tetragonal BaAl2Te4 (space group I4/m, No. 87); r2SCAN+rVV10; average electron effective mass 0.60 m₀
orthorhombic Cs3AuF2 (space group Pmc2_1, No. 26); r2SCAN+rVV10; average electron effective mass 0.57 m₀
Rb2NaGaO3 (space group C2/m); DFT-r2SCAN; average electron effective mass 0.39 m₀
monoclinic FrEuPS4 (space group P2_1/m, No. 11); r2SCAN+rVV10; average electron effective mass 0.66 m₀